Computed values

Y4Au3Zn (space group P4/mmm, #123) | HSE06 | formation enthalpy: -0.78 eV atom⁻¹
Ca2Cu2Zn (space group Immm, #71) | HSE06 | formation enthalpy: -0.16 eV atom⁻¹
Sr7Bi3O2 (space group I4/mmm, #139) | PBEsol | formation enthalpy: -1.54 eV atom⁻¹
Sc5Ag4Cd (space group P4/mmm, #123) | LDA (remark: doubtful: it includes the strain energy of another functional's geometry) | formation enthalpy: -0.31 eV atom⁻¹
Sc4Sb2BiP (space group P-3m1, #164) | LDA (remark: doubtful: it includes the strain energy of another functional's geometry) | formation enthalpy: -1.04 eV atom⁻¹
WPt6Sn (space group P4/mmm, #123) | SCAN+rVV10 | formation enthalpy: -0.27 eV atom⁻¹
LaTiP2 (space group R-3m, #166) | PET-MAD-S 1.6 (machine-learned potential) | formation enthalpy: -1.41 eV atom⁻¹
In2AlPAs2 (space group Imm2, #44) | r2SCAN | formation enthalpy: -0.47 eV atom⁻¹
Cd7HgSe7Te (space group P3m1, #156) | PET-OMat-S (machine-learned potential) | formation enthalpy: -0.54 eV atom⁻¹
CaHgGe (space group Pnma, #62) | MS1 (remark: doubtful: it includes the strain energy of another functional's geometry) | formation enthalpy: -0.54 eV atom⁻¹
ZrNiSb (space group Cmcm, #63) | SCAN+rVV10 | formation enthalpy: -0.50 eV atom⁻¹
Li2GeSe3 (space group Cm, #8) | vdW-DF3-opt2 | formation enthalpy: -0.67 eV atom⁻¹
GeHgS2 (space group P3m1) | LDA (remark: doubtful: it includes the strain energy of another functional's geometry) | formation enthalpy: -0.21 eV atom⁻¹
WPt2SSe5 (space group P3m1) | r2SCAN+rVV10 | formation enthalpy: -0.37 eV atom⁻¹
NbOBrI2 (space group C2/m, #12) | MACE-MPA-0+D3(BJ) (machine-learned potential) | formation enthalpy: -1.45 eV atom⁻¹
CuTaNbSb3 (space group I212121, #24) | HSE06 (remark: doubtful: it includes the strain energy of another functional's geometry) | formation enthalpy: -0.21 eV atom⁻¹
cubic Cs2ZrI6 | r2SCAN | formation enthalpy: -1.64 eV atom⁻¹
BiAlO3 (space group P21/m, #11) | MACE-MPA-0 (machine-learned potential) | formation enthalpy: -2.24 eV atom⁻¹
YNiAl4Sn2 (space group R-3m) | LDA (remark: doubtful: it includes the strain energy of another functional's geometry) | formation enthalpy: -0.39 eV atom⁻¹
AuInF5 (space group P4/n, #85) | r2SCAN-L (remark: doubtful: it includes the strain energy of another functional's geometry) | formation enthalpy: -1.70 eV atom⁻¹
NiCo (space group Pm-3m, #221) | LDA (remark: doubtful: it includes the strain energy of another functional's geometry) | formation enthalpy: 0.19 eV atom⁻¹
Pt2Si3 (space group P-3m1, #164) | RPA@r2SCAN (remark: doubtful: it includes the strain energy of another functional's geometry) | formation enthalpy: -0.23 eV atom⁻¹
LaNiGa3 (space group I4mm) | r2SCAN | formation enthalpy: -0.68 eV atom⁻¹
Ga4B3P7 (space group Imm2) | PBEsol | formation enthalpy: -0.25 eV atom⁻¹